{"compound": "PbSnF4", "space_group": "C2221", "system": "+2% biaxial strain in the (010) plane, other dimensions held", "method": "HSE06@PBE", "calculated band gap Eg [eV]": 4.22, "lab value": "unstrained PbSnF4 (fluorite, Fm-3m): band gap = 3.5 eV (quenched to room temperature)"}